First-principles data

r²SCAN+rVV10 on rescaled rev-vdW-DF2 geometries predicts that subsurface interstitial N under the stepped Ru(10-15) surface (the most weakly bound atom of an adsorbed layer of 9.9 N atoms/nm² (10 per cell), with the others left on the surface, most stable site 2.15 to 4.3 Å deep) (remark: the same calculation in rev-vdW-DF2 missed its lab check on pure metals; reference state: metastable, as a structure with two adatoms bonded lies lower) has an energy relative to N on the surface of 1.01 eV.
rev-vdW-DF2 gives subsurface interstitial N under the Si-terminated C49-TiSi2(021) surface (axes a < c < b, the most weakly bound atom of an adsorbed layer of 4.9 N atoms/nm² (4 per cell), with the others left on the surface, most stable site up to 2.37 Å deep) (remark: this method missed its lab check on pure metals; the real surface would probably be partly covered by its own adatoms) an energy relative to N on the surface of 0.69 eV.
rev-vdW-DF2 predicts that subsurface nitrogen occupying an interstitial position in Cu(111) (weakest-bound N at 9.9 atoms/nm² (5/cell), most stable site at 2.15–4.3 Å depth, others still adsorbed) (remark: this method missed its lab check on pure metals; the layer reconstructs the surface, and other reconstructions may be lower; metastable, as a structure with two adatoms bonded lies lower; reference state: metastable, as a structure with two adatoms bonded lies lower) has an energy relative to N on the surface of -0.91 eV.
r²SCAN+rVV10 on rescaled rev-vdW-DF2 geometries predicts that subsurface N_i in NiAl(100) (Al termination) (weakest-bound N at 4.5 atoms/nm² (3/cell), most stable site at 2.15–4.3 Å depth, others still adsorbed) (remark: the same calculation in rev-vdW-DF2 missed its lab check on pure metals) has an energy relative to N on the surface of 2.74 eV.